Calculated properties

At the RPBE level, a •C≡C3 dangling-bond defect centered on a top-layer Si site near the SiO₂/4H-SiC{0001} interface (model 4) (0.9 Å into the 4H-SiC from interface 1, the Si face, (0001), of 4H-SiC against SiO2, total charge 0, reaction: C-H → bare C + H in a nearby bond) (remark: one path at one site in one model; the same calculation in HSE06 missed its lab check) shows an activation barrier in the forward direction of 4.36 eV. According to optB88-vdW on rev-vdW-DF2 geometries, an ordered monolayer of the carboxylic acid C5H10O2 (R-COOH → RCOO* + H*, R = butyl, H* on a surface anion) on bare monoclinic HfO2(-111) (2.29 molecules per nm², 1 per cell) (remark: not checked against measurements) has a reaction energy per molecule relative to the uncoated surface and gas-phase molecules (negative = favorable) of -3.14 eV. According to PBEsol at r2SCAN's lattice, the B-O pair (B(C)–Oᵢ) in 4H-SiC (4H polytype, charge +1, Cs symmetry, local vibrational mode: the 3rd highest of 4, mainly a stretch of Si-O, in a phonon gap) (remark: its lab check passed, but had no case like this) has a wave number within the harmonic approximation of 666 cm^-1. According to DFT (r2SCAN), interstitial O at the I1 stacking fault on (0001) in Ru (P63/mmc) has a Q_Bader(O), lowest-energy fault site of -0.99 e, a shortest interatomic distance from O at its lowest-energy position in the fault of 1.92 angstrom, an oxygen Bader net charge away from the fault (bulk-like site) of -0.98 e, a shortest bond length of O in the bulk-like region away from the fault of 1.875 angstrom and a defect relaxation volume away from the fault, in the bulk-like region of 11.1 Å³. At the r2SCAN molecular dynamics level, the recoil ejection of OH from the surface of amorphous SiO₂ with a free OH surface concentration of 1.4 × 10¹⁴ cm⁻² (OH recoiling as a unit along the outward normal, bound to the surface by 1 O–Si bond, its O initially 0.11 Å below the uppermost atom, 1.45 nm² supercell at 0 K) (remark: not checked against measurements; a learned potential made the glass; the threshold for a recoil of one of its atoms alone could be quite different) shows a minimum recoil kinetic energy needed to escape the surface of 7.83 eV and a ratio of threshold recoil energy to frozen-atom removal energy of 1.34. At the r2SCAN+rVV10 + harmonic transition-state theory on rescaled r2SCAN geometries and vibrations level, interstitial F (Fᵢ) diffusion in Ni₂Si (No. 62) (along the fastest direction [010], p(F₂) = 1 bar, assuming a dilute solution and no compound formation) (remark: not checked against measurements) shows a log10 permeability in atoms/(m·s) at 100 °C of -1.7, a log10 permeability in atoms/(m·s) at 400 °C of 6.9 and a log10 permeability in atoms/(m·s) at 800 °C of 11.0. According to HSE06 on r2SCAN geometries, an O atom (bonded to 3 In and 1 Zn; 3.58 Å from the defect) at an O vacancy (charge +2; the missing O was bonded to 3 In; nearest metals In at 2.1 Å, In at 2.6 Å, In at 3.4 Å, In at 3.5 Å and In at 3.5 Å) in amorphous In-Zn-O with In:Zn = 2:1 (remark: such values missed their lab check; a learned potential made the glass) has a C_Q(¹⁷O) of 5.15 MHz. According to ωB97M-V with measured sublimation enthalpies, the reaction Rh(Me-amd)(CO)2(g) + 2 NH3(g) → Rh(s) + 4 HCN(g) + 2 CO(g) + 11/2 H2(g) (Me-amd: N,N'-dimethylacetamidinate) (remark: this method missed its lab check) has a heat of reaction at 298 K (ΔH) of 6.54 eV. At the r2SCAN+rVV10 level, Au_2 on clean Si(100)-p(2×2) with buckled dimers (most stable three-dimensional or standing geometry) (remark: the heaped form may be barely stable, or a saddle) shows a d_min(Au-Au) in the cluster of 2.52 angstrom, a closest contact with a surface Si atom of 2.26 angstrom, a qB(cluster) of -0.79 e, a total Hirshfeld spin moment of the cluster of 0.0 μB and a cluster–support adhesion energy, E_adh (gas-phase cluster fixed in the adsorbed geometry as reference, positive for binding) of 2.50 eV. At the scalar-relativistic MP2 level, an isolated neutral Lu–Ir atom pair (lowest-lying state found, measured from the free-atom dissociation limit) (remark: not checked against measurements) shows a two-body interaction energy at 1 Å separation of 263.7 eV. According to DFT (r2SCAN), an O atom (bonded to 1 In and 3 Zn; 3.38 Å from the defect) at an O vacancy holding one H (charge +1; as H on metal; the missing O was bonded to 3 In; nearest metals In at 1.9 Å, In at 2.1 Å, In at 2.1 Å, Zn at 3.2 Å and Zn at 3.4 Å) in low-density a-InGaZnO₄ model with ρ = 4.75 g·cm⁻³ (remark: such values missed their lab check; a learned potential made the glass) has a C_Q(¹⁷O) of -1.07 MHz and an electric field gradient asymmetry parameter of 0.73. At the HSE06 on r2SCAN+rVV10 geometries level, Sr-substituted polar orthorhombic HfO₂ with Sr on 3.12% of cation sites and 1.56% of the O sites vacant to compensate it ((001) film, -1% biaxial strain, one Hf₃₁SrO₆₃ SQS) (remark: not checked against measurements) shows a theoretical Eg (counting any defect levels) of 5.34 eV.